Crystal, System, Method, Remark, Result
bare W(110) surface, "reaction [C6H6N]* + Hf(MeCp)2Me(OMe) → Me* + [C6H6N]Hf(MeCp)2(OMe)* (Hf(MeCp)2Me(OMe) = methoxo(methyl)bis(methylcyclopentadienyl)hafnium) at a full inhibitor layer of aniline (bound by aniline → C6H6N* + ½ H2; 2.7 per nm²), 1.48 nm² supercell, gas pressure 10 Pa", transition-state theory on r2SCAN+rVV10, not checked against measurements; an unconfirmed saddle; with estimated vibrations, log10 of the attempt frequency for reaction from the adsorbed state in s⁻¹ at 250 °C 9.7; log10 of the rate constant from the adsorbed state in s⁻¹ at 250 °C -1.9
bare Cu(111) surface, "reaction [C5H4N]* + HfCp2Me2 → Me* + [C5H4N]Hf(C5H5)2Me* (HfCp2Me2 = bis(cyclopentadienyl)dimethylhafnium) at a full inhibitor layer of pyridine (bound by pyridine → C5H4N* + ½ H2; 4.7 per nm²), 1.48 nm² supercell, gas pressure 10 Pa", transition-state theory on r2SCAN+rVV10, "not checked against measurements; from a constrained structure, not a true saddle; with estimated vibrations", log10 of the attempt frequency for reaction from the adsorbed state in s⁻¹ at 250 °C 12.0; log10 of the rate constant from the adsorbed state in s⁻¹ at 250 °C -37.6
pristine TiN(100), "reaction SiMe2(C2H4CF3)(NMe2) → SiMe2(C2H4CF3)* + NMe2* (SiMe2(C2H4CF3)(NMe2) = (dimethylamino)dimethyl(3,3,3-trifluoropropyl)silane), 1.16 nm² supercell, gas pressure 10 Pa", transition-state theory on r2SCAN+rVV10, this method missed its lab check on sticking probabilities; with estimated vibrations, log10 of the attempt frequency for reaction from the adsorbed state in s⁻¹ at 250 °C 12.2; log10 of the rate constant from the adsorbed state in s⁻¹ at 250 °C 1.5
bare Ru(0001), "reaction HfCp(NMe2)3 → Hf(C5H5)(NMe2)2* + NMe2* (HfCp(NMe2)3 = (cyclopentadienyl)tris(dimethylamido)hafnium) at a full inhibitor layer of butyltrihydroxysilane (bound by Si(nBu)(OH)3 → SiC4H11O3* + ½ H2; 5.1 per nm²), 1.57 nm² cell, gas at 10 Pa", transition-state theory on r2SCAN+rVV10, "not checked against measurements; a surface atom is drawn up, over an unknown barrier; from a constrained structure, not a true saddle; with estimated vibrations", log10 of the attempt frequency for reaction from the adsorbed state in s⁻¹ at 250 °C 8.4; log10 of the rate constant from the adsorbed state in s⁻¹ at 250 °C -48.1
amorphous HfO2 with 6.7 OH per nm², "reaction [C3H4F3S]* + HfCl4 → Cl* + [C3H4F3S]HfCl3 at a full inhibitor layer of CF3C2H4SH (bound by CF3C2H4SH + OH* → C3H4SF3* + H2O; 3.3 per nm²), less one molecule per cell,, 1.19 nm² cell, gas at 10 Pa", transition-state theory on r2SCAN+rVV10, "not checked against measurements; from a constrained structure, not a true saddle; one patch of a glass that a learned potential made; the constraint may raise the top; the products lie above the transition state; with estimated vibrations", log10 of the attempt frequency for reaction from the adsorbed state in s⁻¹ at 250 °C 13.1; log10 of the rate constant from the adsorbed state in s⁻¹ at 250 °C -2.8
bare Mo(110) surface, "reaction MoCl5 → MoCl4* + Cl* at a full inhibitor layer of benzenethiol (bound by PhSH → C6H5S* + ½ H2; 2.0 per nm²), less one molecule per cell,, 1.54 nm² supercell, gas pressure 10 Pa", transition-state theory on r2SCAN+rVV10, not checked against measurements; with estimated vibrations, log10 of the attempt frequency for reaction from the adsorbed state in s⁻¹ at 400 °C 13.2; log10 of the rate constant from the adsorbed state in s⁻¹ at 400 °C 12.2